DFT results

Formula; Functional; Computed minimum direct energy gap [eV]
zincblende Si0.5Ge0.5; RPBE; 1.133